Simulation summary

ferroelectric orthorhombic hafnia, vacant O site (Va_{O}), O site in a shell of 4 Hf, mean radius 2.18 Å, charge states -1 and -2 with net moments of 1 μB and 0 μB respectively by HISS + one-dimensional multiphonon theory with HSE06 coupling (remark: such values missed their lab check badly, and real capture can be far faster) → direct MPE electron capture cross section at 300 K (initial charge -1) 2.8e-17 cm²
cubic molybdenum (Im-3m, No. 229), Ti_Mo-H_i pair, 108-site supercell, pair separation 2.81 Å, 2 common host neighbors, H coordinated by 4 Mo by r2SCAN meta-GGA (remark: not checked against measurements) → binding energy of the complex (positive if association is favoured) 0.098 eV
the reaction AlH2(acac)* → AlH2* + acac* on Al-terminated RuAl(100), acac: acetylacetonate by r2SCAN+rVV10//rev-vdW-DF2 (remark: this method puts whole depositions too far uphill) → reaction energy for separately adsorbed reactants and products 1.45 eV
the aqueous cleavage of the Si-O bond of Si(OSiH3)2Cl-OSiH3 (a cluster model of SiO2) by HF, 3 further explicit waters, etchant at 1 mol/L, associative path by ωB97M-V/C-PCM//B3LYP-D4 (remark: this method missed its lab check) → Gibbs free energy barrier at 25 °C (largest rise from the reactants or any preceding minimum) 61.1 kJ mol⁻¹, base-10 logarithm of the per-bond Eyring rate in s⁻¹ at 25 °C and an etchant concentration of 1 mol L⁻¹ 2.1
wurtzite AlN with Mg on 4.17% of the cation sites and O on 4.17% of the anion sites, stress-free, one quasi-random Al46Mg2N46O2 cell by GGA-PBEsol → v_L along c at constant D 10.63 km s⁻¹
substitutional F on the O site in amorphous In-Ga-O (In:Ga = 1:1), at an O site with original bond lengths of 1.84 and 1.85 Å (Ga–O) and 2.18 Å (In–O) by r2SCAN meta-GGA (remark: a learned potential made the glass; not checked against measurements; one site in one model; in a larger cell the conduction band may take its electrons) → E_CBM - E(+1/-1) -1.03 eV
the gas-phase dissociative ionization e⁻ + MgClI → MgCl + I⁺ + 2 e⁻ by r2SCAN-D4//ωB97X-D3(BJ) (remark: not checked against measurements) → thermochemical threshold E_th(0 K) 13.73 eV
Ir (Fm-3m), free-standing 0.84 nm diameter [100] nanowire, 15 atoms per repeat by r2SCAN meta-GGA (remark: the relaxation wasn't fully converged; magnetic here, unlike the bulk, perhaps spuriously; functionals differ widely on its moments; a lower magnetic state may have been missed) → highest atom-resolved magnetic moment 0.86 Bohr magnetons, min. on-site moment μ_min (negative if antiparallel to μ_max) -0.60 Bohr magnetons, net magnetic moment per 15-atom cell (sum of atomic moments) 3.80 Bohr magnetons
solid C12H26Br2N2Si (SMILES CC1C(C)N(C(C)(C)C)[Si](Br)(Br)N1C(C)(C)C), molecular crystal, P21/c, Z = 4 (primitive cell), ordered model of the disordered structure by r2SCAN+rVV10//rev-vdW-DF2 (remark: the same calculation in rev-vdW-DF2 missed its lab check on differences between like compounds) → static sublimation energy without vibrational contributions 101.5 kJ mol⁻¹, estimated sublimation enthalpy ΔH_sub at 298 K (static ΔE_sub − 2RT) 96.5 kJ mol⁻¹
host-network oxygen near the interface of a-InGaZn₄O₇ covered by a-Al₂O₃, 2.1 Å into the amorphous Al2O3 from interface 2, total charge +1, reaction: O-H → H on another O, sought towards the channel's middle by r2SCAN + harmonic transition-state theory (remark: one path at one site in one model; the products have a lower arrangement; only H's modes are counted; no tunnelling; not checked against measurements) → reverse H/D kinetic isotope effect at 125 °C 3.6, reverse H/D kinetic isotope effect at 400 °C 2.3
one Bi atom on free-standing monolayer 1H-WSe2 with a vacancy of one W and three of its Se neighbours (cut from the upper face) by rev-vdW-DF2 on r2SCAN+rVV10 geometries (remark: the same calculation in r2SCAN+rVV10 missed its lab check) → binding strength at the deepest site, measured from the isolated atom (positive if bound) 2.62 eV, E_TS − E_free atom for penetration through the sheet -1.29 eV, energy at the most stable site relative to an adatom on the pristine sheet -2.29 eV, energy difference between the penetration transition state and an adatom on the pristine sheet, positive if the transition state is higher -0.96 eV
CH₂CCH* → CH₂C* + CH* on Ru/Si-terminated RuSi(110) with the CsCl structure by r2SCAN+rVV10//rev-vdW-DF2 (remark: not checked against measurements) → reaction energy for separately adsorbed reactants and products 0.00 eV